| Crystal | Symmetry | Case | Method | Remark | Result |
|---|---|---|---|---|---|
| Au(001)/P4mm-KNbO3(001)/Au(001) junction in short circuit | - | 17 cation planes thick, ending in KO, fcc Au strained to fit the film, abrupt single-domain model | LDA on r²SCAN+rVV10 geometries | not checked against measurements; a band edge is near the Fermi level in r2SCAN+rVV10, so carriers may spill into the film | out-of-plane electric field in the film (negative if it opposes the polarization) -1.1 MV/cm |
| hexagonal Ti | P63/mmc | fluorine diffusing interstitially, fastest diffusion direction, nearly isotropic, p(HF) = p(H2) = 1 bar, assuming a dilute solution and no compound formation | r²SCAN+rVV10 + harmonic transition-state theory on rescaled r²SCAN geometries and vibrations | not checked against measurements; beyond the dilute limit, so only a formal value | log10 of the permeability in atoms/(m s) (100 °C) 14.4; log10 of the permeability in atoms/(m s) (400 °C) 16.1; log10 of the permeability in atoms/(m s) (800 °C) 17.1 |
| decomposition of surface-bound CH3Cl to surface-bound CH3 and chlorine adatom on W(110) | - | - | harmonic transition-state theory on RPBE//rev-vdW-DF2 | a structure isn't fully relaxed | log10 of the forward rate constant in s⁻¹ (200 °C) 9.1; log10 of the forward rate constant in s⁻¹ (300 °C) 9.9; log10 of the forward rate constant in s⁻¹ (400 °C) 10.4; log10 of the backward rate constant in s⁻¹ (300 °C, per site at unit coverages) -7.5; log10 of the reaction probability per collision from the gas (300 °C) -5.0 |
| a-In–Ga–Zn–O with cation ratio In:Ga:Zn = 2:1:1 | - | O atom (bonded to 1 Ga and 3 Zn; 3.37 Å from the defect) at interstitial H (charge +1; as a hydroxyl; nearest metals Ga at 2.3 Å, In at 2.4 Å, Ga at 2.5 Å, Ga at 2.8 Å and In at 3.0 Å) | LAK on r²SCAN geometries | such values missed their lab check; a learned potential made the glass | quadrupole coupling C_Q of ¹⁷O -2.69 MHz |
| He–Tl pair (neutral atoms, isolated) | - | μ < 0 if Tl is δ−, lowest-energy electronic solution found | scalar-relativistic r²SCAN | - | dipole moment (0.35 Å apart) 0.00 D; dipole moment (0.4 Å apart) 0.02 D; dipole moment (0.45 Å apart) 0.02 D; dipole moment (0.5 Å apart) -0.03 D; dipole moment (0.6 Å apart) -0.25 D; dipole moment (0.7 Å apart) -1.80 D |
| cubic ZnTe | F-43m | hydrogen diffusing interstitially, path: the lowest for long-range travel, charge +1 | PBEsol | a rival form or path lies close; not checked against measurements | lowest principal value of the saddle's elastic dipole less the ground state's orientation average (positive if it expands the crystal) -4.7 eV; middle principal value of the saddle's elastic dipole less the ground state's orientation average (positive if it expands the crystal) -1.1 eV; highest principal value of the saddle's elastic dipole less the ground state's orientation average (positive if it expands the crystal) -0.9 eV |
| amorphous In-Ga-Zn oxide (In:Ga:Zn = 5:1:3) | - | O atom (bonded to 2 In and 2 Zn; 3.63 Å from the defect) at an O vacancy (charge +2; the missing O was bonded to 3 In and 1 Zn; nearest metals In at 2.3 Å, In at 2.3 Å, Zn at 2.6 Å, In at 2.6 Å and In at 3.7 Å) | HSE06 on r²SCAN geometries | such values missed their lab check; a learned potential made the glass | quadrupole coupling C_Q of ¹⁷O 2.96 MHz |
| dissociative (e,2e) reaction of gas-phase HfO(OH) leading to neutral Hf(OH) and the O⁺ ion | - | - | B2GP-PLYP-D3(BJ)//ωB97X-D3(BJ) | not checked against measurements | thermochemical threshold energy at 0 K 21.14 eV |
| a-InGaZnO4 at a low density of 4.75 g/cm³ | - | O atom (bonded to 2 In and 1 Ga; 3.16 Å from the defect) at an O vacancy (charge 0; the missing O was bonded to 1 In, 1 Ga and 1 Zn; nearest metals Ga at 1.5 Å, In at 1.9 Å, Zn at 2.2 Å, Ga at 3.3 Å and Ga at 3.4 Å) | r²SCAN | not checked against measurements; a learned potential made the glass; with the core hole its sign may differ | initial-state O 1s binding-energy shift (relative to its element's mean in the defect-free film) -0.49 eV; initial-state O 1s binding-energy shift (relative to the same atom without the defect) -0.07 eV |
| the gas-phase reaction NiCl2(tmeda) → NiCl(tmeda) + Cl | - | tmeda: tetramethylethylenediamine | a collision-limit estimate on ωB97M-V//PBE0-D3(BJ) | not checked against measurements | log10 of an upper bound on the high-pressure rate constant in s⁻¹ (200 °C) -22.5; log10 of an upper bound on the high-pressure rate constant in s⁻¹ (300 °C) -15.6; log10 of an upper bound on the high-pressure rate constant in s⁻¹ (400 °C) -10.7 |
| Y adatom on Al/Y-terminated C15 Al2Y(110) | - | most stable termination, unreconstructed | PBEsol | not checked against measurements; its lowest form is Y on Al's site plus Al adatom; this ideal face wouldn't be stable in equilibrium | effective formation energy (against the bulk, stoichiometric crystal at 300 °C) 0.49 eV |
| monoclinic HfO2 | P21/c | Si on Hf's site next to Ti on Hf's site, charge 0, C1 symmetry, local vibrational mode: the 2nd highest of 2, mainly a stretch of O-Si | r²SCAN | may lie within the host's longitudinal optical band | share of the mode's kinetic energy (on an O 1.66 Å from the defect's Si) 0.55; share of the mode's kinetic energy (on the defect's Si) 0.26; share of the mode's kinetic energy (on an O 1.72 Å from the defect's Si) 0.04 |
| α-quartz SiO2(0001) with 9.7 × 10¹⁴ F atoms/cm² | - | etch step (*O)2SiF2 + CH3F(g) → (*O)SiF3 + *OCH3 (CH3F breaking the Si-O back bond), computational cell spanning 1.44 nm² in the surface plane | transition-state theory on rev-vdW-DF2//r²SCAN+rVV10 | r2SCAN+rVV10 missed its lab check on barriers | log10 of the rate of crossing the barrier in s⁻¹ (from the gas at 1 Torr, per free site, 25 °C) -40.7; log10 of the rate of crossing the barrier in s⁻¹ (from the gas at 1 Torr, per free site, 250 °C) -22.7; log10 of the rate of crossing the barrier in s⁻¹ (from the gas at 1 Torr, per free site, 600 °C) -12.8; log10 of the rate constant of crossing the barrier in s⁻¹ (from the adsorbed state, 25 °C) -33.0; log10 of the rate constant of crossing the barrier in s⁻¹ (from the adsorbed state, 250 °C) -14.2 |
| the reaction CCC(C)O* → CCO* + C2* on Ru(10-11) | - | - | harmonic transition-state theory on rev-vdW-DF2 | this method missed its lab check on barriers | log10 of the forward rate constant in s⁻¹ (200 °C) 6.1; log10 of the forward rate constant in s⁻¹ (300 °C) 7.3; log10 of the forward rate constant in s⁻¹ (400 °C) 8.2; log10 of the backward rate constant in s⁻¹ (300 °C, per site at unit coverages) 2.2 |
| gaseous InFBr2⁺ | - | doublet, cation of: dibromofluoroindium | ωB97X-D3(BJ) | - | In-F distance 1.875 Å; In-Br distance (center to ligand) 2.468 Å; Br-In-Br angle 74 degrees; smallest Br-In-F angle 142 degrees; largest Br-In-F angle 143 degrees |
| H2O2 on unpassivated, bare Mo(110) | - | coverage 0.89 per nm², reacted: split into 2 × OH (on Mo), 1 O-O bond opened | RPBE | - | shortest bond from adsorbate O to surface Mo 2.16 Å |
| β-Si3N4(0001) with 6.0 NH2 and 6.0 NH per nm² | - | C atom (in C4H14HfN3; bonded to 3 H and N; one of 4 alike) of the adsorbed product of the step N-Hf(NMe2)3* + NH3 → N-Hf(NH2)(NMe2)2* + HNMe2 (earlier: Hf(NMe2)4 binds at N-H and loses NMe2 as HNMe2), coverage 0.67 per nm² | PBEsol ΔSCF on r²SCAN+rVV10 geometries | its lab check passed, but had no case like this; the product may have lower forms | core-level C 1s binding energy (from the vacuum level of the adsorbate-free surface, calibrated to one measured line) 289.20 eV |
| gaseous RhCl2Br | - | name: bromodichlororhodium | B2GP-PLYP-D3(BJ)//ωB97X-D3(BJ) | not checked against measurements; a ground state's spin is unsure; not a one-electron transition, so may not be a spectrum's first strong band | anion vertical detachment energy 4.58 eV |
| zincblende Ge0.5Si0.5 | - | ruthenium-on-germanium substitution, Δμ_i = 0 for all elements, relative to the elemental phases | HSE06 | a hybrid suits this metal reservoir poorly; not checked against measurements | formation energy with Fermi level in mid gap 0.72 eV; most stable charge with Fermi level in mid gap 0.00 e; formation energy with Fermi level at valence band top (charge 0) 0.72 eV; formation energy with Fermi level at valence band top (charge -1) 1.63 eV |
| tetragonal MgF2 | - | interstitial silicon atom | r²SCAN | the guest may have taken a host atom's site | distance from the Si atom to its nearest neighbour, F (charge +2) 1.69 Å |
| polar orthorhombic Hf0.5Zr0.5O2 with Te substituting for 12.5% of the cations | - | σ = 0, Hf14Zr14Te4O64 SQS (one configuration), homogeneous P reversal through Pbcm, O anions traversing the metal planes | PBEsol | not checked against measurements | switching barrier 163.4 meV per formula unit; energy of the reversed state relative to the start, with the dopants left in place 0.1 meV per formula unit; spontaneous polarization (half the charge switched along c) 74.2 μC/cm² |
| gas-phase reaction Al(dmap)Cl2 → Al(dmap)Cl + Cl | - | dmap: 1-dimethylamino-2-propoxide | ωB97M-V//PBE0-D3(BJ) | not checked against measurements | reaction enthalpy at 298 K 539.2 kJ/mol |
| HI* → H* + I* on Al/Ni-terminated NiAl(110) | - | - | optB88-vdW//rev-vdW-DF2 | the same calculation in rev-vdW-DF2 missed its lab check; no saddle, as the path falls straight to the products | energy of the proposed path's top above the adsorbed reactant 0.01 eV; energy of the proposed path's top relative to the gas-phase reactant -0.39 eV |
| wurtzite AlN | - | lanthanum-on-aluminum substitution | HSE06 | - | distance from the La atom to its nearest neighbour, N (charge +1) 2.22 Å; displacement of the La atom from the lattice site (charge +1) 0.15 Å |